Within harmonic transition-state theory on r2SCAN+rVV10//rev-vdW-DF2, dissociation of adsorbed Ru(cyclo[C(CHCH3)CHCHCHCH]) into Ru* and cyclo[C(CHCH3)CHCHCHCH]* on Ru(10-11) (remark: the same calculation in rev-vdW-DF2 missed its lab check on barriers) is found to have a log₁₀ of the forward rate constant kf (s⁻¹) at 200 °C of 10.3, a log₁₀ of the forward rate constant kf (s⁻¹) at 300 °C of 10.7, a log₁₀ of the forward rate constant kf (s⁻¹) at 400 °C of 11.1 and a log10 of the reverse reaction rate per site in s⁻¹ at unit coverages and 300 °C of 8.1.

Within harmonic transition-state theory on rev-vdW-DF2, the reaction MoH2Cp2* → MoH2(Cp)* + (Cp)* on Mo(110) precovered with 4.6 H per nm² (1.75 nm² cell) (remark: this method missed its lab check on clean surfaces' barriers; may be too fast, as any rise to the separated fragments isn't counted) is found to have a log₁₀ of the forward rate constant kf (s⁻¹) at 200 °C of 10.2, a log₁₀ of the forward rate constant kf (s⁻¹) at 300 °C of 10.7, a log₁₀ of the forward rate constant kf (s⁻¹) at 400 °C of 11.0 and a log10 γ (reaction probability per gas-phase collision with the surface, no blocking by the layer, 300 °C) of 0.0.